DFT results

Q: What does HSE06-D3//r2SCAN+rVV10 give for SiHMe3 adsorbed on bare GaN(10-10) (coverage 1.01 per nm², reacted: split into SiC2H7 (on N) and CH3 (on Ga), 1 Si-C bond opened) (remark: not checked against measurements; other products may be lower)?
A: The reaction energy for chemisorption from the gas, with reaction at the surface (negative = exothermic) is -2.95 eV.